First-principles data

Ni2Al3 in P-3m1 (D513 structure, in tension along [2-1-10], other stresses relaxed) was studied in DFT-r2SCAN (remark: past the first instability in r2SCAN), where its transverse strain (along [01-10], at 17.5% tensile strain) equals -2.9 %, its transverse strain (along [01-10], at 20% tensile strain) equals -3.2 %, its transverse strain (along [01-10], at 22.5% tensile strain) equals -3.5 %, its transverse strain (along [01-10], at 25% tensile strain) equals -3.7 % and its transverse strain (along [01-10], at 27.5% tensile strain) equals -3.9 %.

Within r²SCAN with a full core hole, an O atom (neighbours Ga at 1.82 Å (which has 3 O), Ga at 1.89 Å (4 O), Zn at 1.93 Å (3 O); 2.92 Å from the defect) at an O vacancy (charge +2; the missing O was bonded to 2 Ga and 2 Zn; nearest metals Ga at 2.5 Å, Zn at 2.6 Å, Zn at 3.0 Å, Ga at 3.1 Å and Zn at 3.1 Å) in amorphous Ga-Zn-O with Ga:Zn = 1:1 (broadened by 1 eV, energy scale aligned to the experimental peak of ZnO) (remark: not checked against measurements; a learned potential made the glass) is found to have a peak cross-section of the O K-edge absorption (1st of 2 peaks) of 1.39 Mb and a peak cross-section of the O K-edge absorption (2nd of 2 peaks) of 0.78 Mb.

Within DFT-r2SCAN, a Zn atom (bonded to 4 O; to 5 O without the defect; 2.37 Å from the defect) at an O vacancy (charge +2; the missing O was bonded to 1 Ga and 3 Zn; nearest metals Zn at 2.3 Å, Zn at 2.4 Å, Zn at 2.5 Å, Ga at 3.1 Å and Zn at 3.4 Å) in amorphous Ga-Zn-O with Ga:Zn = 1:5 (remark: such values missed their lab check; a learned potential made the glass; includes a lasting rearrangement of the glass) is found to have a quadrupole coupling C_Q of ⁶⁷Zn of 19.7 MHz and a field-gradient asymmetry η of 0.40.

Within DFT-r2SCAN, an interface-adjacent O interstitial in the Al2O3/GaN(0001) heterostructure (2.2 Å into the GaN from interface 1, the Ga face, (0001), of GaN against Al2O3, bonded to 4 Ga at charge +2, bonded to 3 Ga at charge -2, Fermi level at the VBM of GaN, against O2 molecules) (remark: one site in one model; not converged with the cell's size; not checked against measurements) is found to have a formation energy (charge -2) of 5.21 eV.

The etch step *Zn + *OH + HF(g) → *Zn-F + H2O(g) (HF turning OH into H2O, with its F going to Zn) on a-InGaZnO4 surface, OH coverage 6.9 nm⁻² (1.16 nm² surface cell) was studied in r²SCAN+rVV10 (remark: not checked against measurements; a better way to the gas may need less; one patch of a glass that a learned potential made; the surface is metastable, as it has a lower form), where its desorption energy of the gaseous product equals 1.57 eV.

Within DFT-HSE06, N_Ge at a Ge dangling-bond site backed by three Ge atoms near the Ge(001)/GeO2 interface (d_int = 1.5 Å (in Ge, from interface #2)) (remark: one site in one model) is found to have a net spin moment (charge state 0) of 0.00 μB, a length of the N atom's shortest bond, to Ge (charge state 0) of 1.865 Å and an intrinsic atomic orbital (IAO) charge of the N atom (charge state 0) of -0.90 e.

Within harmonic transition-state theory on RPBE//rev-vdW-DF2, the reaction Ru(CH3)Cp(CO)2* → Ru(CH3)(CO)2* + (Cp)* on Ru(0001) precovered with 7.5 NH per nm² (surface cell area 1.59 nm²) (remark: the layer has a lower arrangement that the search missed; DFT didn't follow the whole path; an earlier saddle may be higher; may be too fast, as any rise to the separated fragments isn't counted; the reactant is unbound in this method, so this means little) is found to have a log10 of the forward rate constant in s⁻¹ (200 °C) of -7.7, a log10 of the forward rate constant in s⁻¹ (300 °C) of -4.1 and a log10 of the forward rate constant in s⁻¹ (400 °C) of -1.5.

Within optB88-vdW on rev-vdW-DF2 geometries, an ordered monolayer of the thiol C7H8S (R-SH → RS* + ½ H2, R = benzyl) on clean TiN(100) (packing density 4.48 molecules/nm², 2 per supercell) (remark: not checked against measurements) is found to have a reaction energy per molecule (from the uncoated surface and the gas, negative if favourable) of -1.74 eV.

a regular Hf atom (as a self-trapping site) near the interface of HfO2/SiO2 on Si0.75Ge0.25(001) strained to Si (0.7 Å into the amorphous SiO2 from interface 2, the first interface of SiO2 with HfO2, at a site bonded to 5 O) was studied in TASK (remark: one site in one model; one charge is only metastable; the same calculation in HSE06 missed its lab check), where its transition level above valence band of Si0.75Ge0.25 (0/-1) equals 1.25 eV.

the aqueous cleavage of the Si-O bond of Si(OSiH3)2(O⁻)-OSiH3 (a cluster model of SiO2 in an alkali) by HF with H3O⁺ (explicit solvation by 3 extra waters, 1 molar etchant in preassociated form, associative channel) was studied in r²SCAN-D4/SMD//B3LYP-D4 (remark: this method missed its lab check; the change with temperature is unreliable), where its log10 of the Eyring rate per bond in s⁻¹ (80 °C, 1 mol/L of preassociated etchant) equals 6.9.

The reaction O-GaEt2* + H2O → O-GaEt(OH)* + C2H6 (co-reactant's ligand exchange; following O-H* + GaEt3 → O-GaEt2* + C2H6; the grafted Ga is bonded to one O and one OH of the surface) on α-Al2O3(0001) hydroxylated to 15.3 bridging OH/nm² (1.37 nm² supercell) was studied in transition-state theory on HSE06-D3(BJ)//r²SCAN+rVV10 (remark: r2SCAN+rVV10 missed its lab check on barriers), where its log10 of the rate of crossing the barrier in s⁻¹ (from the gas at 1 Torr, per free site, 100 °C) equals -4.4, its log10 of the rate of crossing the barrier in s⁻¹ (from the gas at 1 Torr, per free site, 200 °C) equals -3.0, its log10 of the rate of crossing the barrier in s⁻¹ (from the gas at 1 Torr, per free site, 300 °C) equals -2.0, its log10 of the rate of crossing the barrier in s⁻¹ (from the gas at 1 Torr, per free site, 400 °C) equals -1.3, its log10 of the rate constant of crossing the barrier in s⁻¹ (from the adsorbed state, 100 °C) equals -0.8 and its log10 of the rate constant of crossing the barrier in s⁻¹ (from the adsorbed state, 200 °C) equals 2.2.

Within r²SCAN+rVV10 on r²SCAN geometries, one Ni interstitial in carbon-doped oxide (SiCOH) with a methyl-to-Si ratio of 1/3 (Fermi level at the middle of the band gap) (remark: not checked against measurements; the glass is a bond-switching model; a higher charge may be more stable) is found to have a most stable charge state of 1 e.

An O atom (bonded to 1 In and 3 Ga at 1.97 to 2.28 Å) in amorphous In-Ga-O with In:Ga = 1:1 (pristine structure from quench run 6) was studied in r²SCAN with semicore states (remark: such values missed their lab check; a learned potential made the glass), where its quadrupole coupling C_Q of ¹⁷O equals 3.74 MHz.

CO2 adsorbed on Ir(211) precovered with 5.5 O per nm² (1.09 nm² cell) was studied in rev-vdW-DF2 (remark: this method missed its lab check on clean surfaces), where its adsorption energy (negative if bound) equals -0.25 eV.

A Nb dopant on an Au site (Nb_Au) in cubic purple plague (AuAl2) in #225 was studied in RPBE on r²SCAN geometries (remark: not checked against measurements), where its solution energy (against bulk Nb and bulk Au) equals 3.56 eV.

Pd in an interstitial position (Pd_i) in monoclinic InAl7N8 in #8 (atomically ordered alloy) was studied in DFT-HSE06 (remark: a lower state may be missing; a further charge may be stable; a charge may not be stable; this method missed its lab check), where its highest stable charge equals 3 e.

The etch step (*N)2Si(OH)2 + H2O(g) + H2O(g) → (*N)Si(OH)3 + *NH + H2O(g) (H2O breaking the Si-N back bond, with a second H2O as the proton's relay; once the site has reacted with 1 H2O; the site also has a dative bond to *NH2) on β-Si3N4(0001) with 6.0 OH and 6.0 NH per nm² (1.50 nm² cell) was studied in rev-vdW-DF2//r²SCAN+rVV10 (remark: not checked against measurements; a better way to the gas may need less; includes the relief of any strain from the step before; the surface is metastable, as it has a lower form), where its desorption energy of the gaseous product equals 0.42 eV.

Randomly placed Co atoms on Si sites in CoSi2 in Fm-3m (2.9 per 100 lattice sites, or 4% of the Si sites, begun with parallel moments, atoms at rest, averaged over directions, two spin channels in parallel) was studied in LDA + Kubo-Greenwood on PBEsol geometries (remark: spin mixing could raise it), where its residual resistivity equals 76.9 μΩ cm and its residual resistivity per defect concentration equals 27 μΩ cm per % of sites.

An O atom (bonded to 2 In and 2 Zn; 3.03 Å from the defect) at an O vacancy (charge +2; the missing O was bonded to 2 In and 2 Zn; nearest metals Zn at 1.8 Å, In at 2.3 Å, In at 2.3 Å, Zn at 2.8 Å and Ga at 3.3 Å) in amorphous 1:1:2 indium-gallium-zinc oxide was studied in LAK on r²SCAN geometries (remark: such values missed their lab check; a learned potential made the glass), where its quadrupole coupling C_Q of ¹⁷O equals -2.63 MHz.

The reaction Si2H6(g) → SiH3* + SiH3* (dissociative adsorption) at the two atoms of one dimer (bare As and bare As) on clean AlAs(001) with the β form of the centred (4×4) reconstruction (central dimer of the block, 1.28 nm² supercell) was studied in r²SCAN+rVV10 (remark: not checked against measurements; other bonds change too), where its reaction energy (from the separated reactants to the product) equals 0.54 eV.

Within TASK, Ga substituting for Hf near the a-HfO2/a-InGa3Zn2O8 interface (distance to interface 1 = 1.7 Å, in a-HfO2, O coordination number 5) (remark: one site in one model; shallow levels aren't counted) is found to have a stable charge with the Fermi level at the VBM of amorphous InGa3Zn2O8 of 0.00 e and a stable charge with the Fermi level at the CBM of amorphous InGa3Zn2O8 of -1 e.

Within DFT-r2SCAN, boron solute at the Σ9 (221)[1-10] coincidence-site-lattice symmetric tilt boundary in bcc tungsten (solute concentration at the boundary of 1 atom/0.90 nm²) (remark: not checked against measurements) is found to have a free-surface segregation energy from an interstitial site in bulk W (negative if bound) (solute at its most stable site on either fracture surface) of -2.86 eV.

A Ga atom (neighbours O at 1.89, 1.90, 1.91, 1.92 and 1.99 Å; nearest metal Ga at 2.76 Å; 4.85 Å from the defect) at an O vacancy holding one H (charge 0; as H on metal; the missing O was bonded to 3 Ga; nearest metals Ga at 2.0 Å, Ga at 2.1 Å, Ga at 2.1 Å, Ga at 3.0 Å and Ga at 3.2 Å) in a-Ga2O3 was studied in DFT-r2SCAN (remark: a learned potential made the glass; this form is never the stable one in HSE06), where its net s spin on the atom (in its PAW sphere) equals 0.002 electrons, its net p spin on the atom (in its PAW sphere) equals 0.004 electrons and its net d spin on the atom (in its PAW sphere) equals 0.004 electrons.

Within DFT-r2SCAN, F migration by the interstitial mechanism in Hf in P63/mmc (remark: not checked against measurements) is found to have a migration barrier for diffusion in three dimensions (without zero-point energy) of 1.47 eV and a migration barrier for diffusion in three dimensions (with zero-point energy) of 1.47 eV.